scalar-relativistic r²SCAN gives the Mo–Hg pair (neutral atoms, isolated) (lowest electronic state found, the interaction energy over the bare nuclei's repulsion) (remark: not checked against measurements) a screening function (0.9 Å apart) of 0.00819, a screening function (1 Å apart) of 0.00566, a screening function (1.1 Å apart) of 0.00398, a screening function (1.2 Å apart) of 0.00284, a screening function (1.3 Å apart) of 0.00205 and a screening function (1.4 Å apart) of 0.00150.

r2SCAN meta-GGA predicts that one H atom captured in an O vacancy in a-InGaZnO_x (In:Ga:Zn = 1:1:2) (charge -1, with H bonded to Ga at 1.67 Å, Zn at 1.71 Å, and 2.75 Å from the nearest O) (remark: a learned potential made the glass; this method's wavenumbers just missed their lab check) has a highest harmonic wavenumber of H of 1673 cm-1 and a Bader charge of H of -0.46 e.

RPBE + defect scattering theory gives off-center H on Rh's site in rhodium metal (Rh) (Fm-3m, no. 225) a residual resistivity in the dilute limit of 3.40 μΩ cm per at.%.

ωB97X-D3(BJ) predicts that the gas-phase oxidative addition of HCl to NiCl₂ to form NiHCl₃ (remark: a species has a lower, rearranged form) has a reaction entropy at 298 K and 1 bar of -110.3 J/(mol K) and a zero-point contribution to the reaction enthalpy of 2.0 kJ/mol.

RPBE//r²SCAN+rVV10 gives the reaction Cu* + Cl* → Cu vacancy + CuCl(g) at a top Cu atom (originally bonded to 3 Cl) on CuCl (110) surface (1.60 nm² cell) (remark: not checked against measurements; the whole slab distorted, so it may not be the real surface) a desorption energy of the etch product of 1.68 eV.

LAK + Landauer transport predicts that Al solutes at the symmetric Σ11 (113)[1-10] tilt boundary in fcc Cu (substituting for Cu, 1.18 solute atoms per nm²) (remark: the same calculation in r2SCAN missed its lab check on pure metals' clean boundaries; may not be converged) has a specific resistance added to the clean boundary's of 0.018 fΩ m², a specific resistance of 0.0850 fΩ m², a mean electron reflection probability of 8.78 % and a Landauer conductance per area of 1.033 ×10¹⁵ S/m².

r²SCAN+rVV10 gives the reaction Si-O + H2 → Si-H + H-O of one molecule with one Si-O bond in a-SiO₂ with OH:Si = 1:6 (Si₃₆O₇₅H₆ cell) (at one 1.63 Å bond picked for a low transition state, with the attacked Si bonded to 4 O, and the leaving O to 2 Si at an angle of 138° to the bond, with the molecule beside it, before it reacts) (remark: the glass is a bond-switching model) a distance from the attacked Si to the leaving O of 1.63 Å, a distance from the attacked Si to the molecule's attacking H of 4.23 Å, a distance from the molecule's attacking H to the transferred H of 0.75 Å and a distance from the leaving O to the transferred H of 4.33 Å.

r²SCAN+rVV10 predicts that wurtzite AlN with Li on 4.17% of the cation sites and P on 4.17% of the cation sites (stress-free, one quasi-random Al44Li2P2N48 cell) has a mean Bader charge of Al of 2.50 e, a mean Bader charge of Li of 0.87 e, a mean Bader charge of P of 3.48 e and a mean Bader charge of N of -2.47 e.

ωB97M-V//r²SCAN+rVV10 with a CCSD(T) cluster correction predicts that the etch step (*O)SiF3 + HF(g) → *OH + SiF4(g) (HF breaking the last Si-O back bond, with a neighbouring group of the surface as the proton's relay; once the site has reacted with 2 HF) on amorphous SiO₂ (4.1 OH/nm²) (at a site where one Si atom starts bonded to F at 1.56, F at 1.57, F at 1.57, O at 1.60 Å, 1.45 nm² cell) (remark: not checked against measurements; one patch of a glass that a learned potential made; one site of one small amorphous model; the surface is metastable, as it has a lower form) has an adsorption energy before reaction (negative if bound) of -0.56 eV, a reaction energy (from the separated reactants to the separated products) of -0.18 eV, a reaction energy (from the separated reactants to the adsorbed products, before desorption) of -0.46 eV and a desorption energy of the gaseous product of 0.27 eV.

LAK on r²SCAN geometries predicts that an O atom (neighbours Zn at 1.93 Å (which has 3 O), Zn at 1.97 Å (4 O), In at 2.11 Å (5 O), Zn at 2.26 Å (4 O); 3.2 Å from the defect) at interstitial H (charge -1; as H on metal; nearest metals Zn at 1.7 Å, Zn at 1.8 Å, In at 3.1 Å, In at 3.4 Å and Zn at 3.7 Å) in amorphous InGaZnO₄ with a low mass density of 5.24 g cm⁻³ (remark: such values missed their lab check; a learned potential made the glass; the structure isn't a minimum in HSE06; usually not the lowest form at this charge; includes a lasting rearrangement of the glass) has a quadrupole coupling C_Q of ¹⁷O of -2.25 MHz and a field-gradient asymmetry η of 0.74.

harmonic transition-state theory on optB88-vdW//rev-vdW-DF2 predicts that the elementary step MoI₂(ads) + H(ads) → MoI(ads) + HI(ads) on the Si-terminated (110) surface of Mo₃Si (remark: the same calculation in rev-vdW-DF2 missed its lab check on barriers; probably too high; only an estimate, as no saddle converged) has a log10 of the forward rate constant in s⁻¹ (200 °C, per site at unit coverages) of -2.7, a log10 of the forward rate constant in s⁻¹ (300 °C, per site at unit coverages) of 0.5, a log10 of the forward rate constant in s⁻¹ (400 °C, per site at unit coverages) of 2.7 and a log10 of the backward rate constant in s⁻¹ (300 °C, per site at unit coverages) of 11.5.

harmonic transition-state theory on r²SCAN+rVV10//rev-vdW-DF2 gives the reaction CCH2CH2CCCH2CHC* → CCH2CH2CCCHCHC* + H* on Ru(0001) (remark: the same calculation in rev-vdW-DF2 missed its lab check on barriers) a log10 of the forward rate constant in s⁻¹ (200 °C) of 7.8, a log10 of the forward rate constant in s⁻¹ (300 °C) of 8.8, a log10 of the forward rate constant in s⁻¹ (400 °C) of 9.5 and a log10 of the backward rate constant in s⁻¹ (300 °C, per site at unit coverages) of 5.5.